DFT results

Compound	Space group	Case	Method	Result
trigonal Mg₁₉BeSe₂₀	P3m1	gap: G0W0, wavelength: 589, thickness: 500	an independent-particle absorption spectrum (r2SCAN, shifted to G0W0's gap)	calculated optical absorption edge minus bandgap 1.79 eV; real refractive index (589 nm) 2.39; birefringence at 589 nm 0.016
Cs8KYZr3Sb8	C2	-	an independent-particle absorption spectrum (r2SCAN, shifted to HSE06's gap)	calculated optical absorption edge minus bandgap 0.15 eV